Simulation summary

According to HSE06+D3(BJ), laitakarite (Bi4Se3) (ε_[0001] = +2.4%, uniaxial) has an energy relative to the unstrained cell of 1.888 meV/atom and a uniaxial stress, positive in tension of 0.851 GPa.

According to PET-MAD-S 1.6 (machine-learned potential), chalcopyrite ZnSiAs2 in I-42d, #122 (ε_[001] = +1.2%, uniaxial) has an energy relative to the unstrained cell of 0.714 meV/atom and a uniaxial stress, positive in tension of 0.912 GPa.

According to SevenNet-0+D3(BJ) (machine-learned potential), rhombohedral PbRbCl3 in R-3, #148 ((11-20) plane strained biaxially by +1.6%) has an energy relative to the unstrained cell of 0.404 meV/atom and a mean in-plane stress, positive in tension of 0.141 GPa.

At the PET-MAD-S 1.6 (machine-learned potential) level, cubic Li7Rh in Fm-3m, #225 ([001], [110] shear strain component = +3.38%) shows an energy relative to the unstrained cell of 0.869 meV/atom and a shear stress of 0.615 GPa.